## amorphous SiO2 (1.4 free OH per nm²), ligand transfer O* + NbCl5 → O-NbCl4* + Cl*, which hands Cl to a top Si atom (originally bonded to 4 O), cell area 1.45 nm²
r2SCAN+rVV10 results
remark: one patch of a glass that a learned potential made; the site is in a strained three-membered ring; the surface is metastable, as it has a lower form
new Cl–Si bond length in the product: 2.08 Å
new Nb–O bond length in the product: 1.85 Å

## otherwise bare Si(001)-2×1 surface with rebonded SB-type steps, reaction SiH2Cl* → SiH2* + Cl* (decomposition of an adsorbed fragment; the group's Cl moves to a surface Si atom that is three or more bonds from its site, and its Si atom bonds to a surface Si atom that is bonded to its site) at two neighbouring rebonded atoms at a step's foot (Si-SiH2Cl and Si-Cl), surface supercell of 4.73 nm²
r2SCAN+rVV10 results
remark: a bare dimer is flat rather than buckled in some state; the steps were kept buckled, though a level form with spins is lower in some methods
length of the newly formed Cl-Si bond in the product: 2.08 Å
new Si-Si bond length in the product: 2.35 Å

## otherwise clean Si(001)-2×1, with one C atom in the nearest like top site that isn't bonded to the site, reaction SiH2Cl* → SiH2* + Cl* (decomposition of an adsorbed fragment; the group's Cl moves to a surface Si atom that is three or more bonds from its site, and its Si atom bonds to a surface Si atom that is two bonds from its site) at the two atoms of one dimer (Si-SiH2Cl and Si-Cl), 2.36 nm² cell
r2SCAN+rVV10 results
remark: a state with two lone dangling bonds may have a lower, spin-polarized form
length of the newly formed Cl-Si bond in the product: 2.08 Å
new Si-Si bond length in the product: 2.42 Å